DFT results

At the DFT-HSE06 level, InAl4As3Sb2 in Imm2 shows a calculated energy gap of 1.6 eV.

At the DFT-HSE06 level, the (100) surface of orthorhombic Ga5Ge in Cmmm, no. 65 (slab thickness = 11.7 Å) (remark: doubtful: it includes the strain energy of another functional's geometry) shows a surface energy σ of 0.4 J m⁻².

According to DFT-r2SCAN, cubic Sc2Ni6B in Fm-3m, no. 225 has an enthalpy of formation of -0.5 eV/atom.

At the DFT-r2SCAN level, a Si atom occupying a Ga lattice site (Si_Ga) (site 3 of 3) in triclinic ordered Ga0.375Al0.625P0.5As0.5 in P1, no. 1 (sublattice concentration 1/6) shows a calculated width of the largest electronic gap close to EF of 1.460 eV and a calculated energy of the lowest unoccupied state relative to the highest occupied state of 0.000 eV.

According to DFT (LDA), an As atom occupying a Si lattice site (As_Si) in cubic Ir2Si in Fm-3m, no. 225 (sublattice concentration 1/8) has a DOS within ~0.4 eV of EF of 0.749 states/eV per atom.

At the N12 level, the (010) surface of monoclinic CsBC2F8 in P2_1/m, no. 11 (slab thickness = 3.8 Å) (remark: doubtful: it includes the strain energy of another functional's geometry) shows a surface energy σ of 0.1 J m⁻².

At the mBEEF level, AlGa5PAs2Sb3 in Cm (remark: doubtful: it includes the strain energy of another functional's geometry) shows a ΔH_mix relative to Ga6PAs2Sb3 (Cm) and Al6PAs2Sb3 (Cm) of 10.55 meV/atom.

At the HLE16 level, a vanadium atom occupying a Mo lattice site in monoclinic HfMo2O8 in C2/c, no. 15 (sublattice concentration 1/8) (remark: doubtful) shows a calculated width of the largest electronic gap close to EF of 1.628 eV.

According to DFT-r2SCAN, tetragonal Sr2PtPd3Al4 in P-4m2, no. 115 has a volume per atom of 20 Å3/atom.

At the DFT-HSE06 level, the (010) surface of BaFeN3 in C2/m (8.9 Å film) shows a calculated energy gap of 0.0 eV.

According to DFT-HSE06, a neutral W interstitial in Ta2NbWC2 in P3m1 (24-atom cell, from the pure elements) (remark: doubtful: it includes the strain energy of another functional's geometry) has a ΔEf of 8.8 eV.

According to SCAN, a 2D sheet of rhombohedral HfSe2 in R-3m, no. 166 (1 monolayer) has an electron affinity χ of 4.9 eV.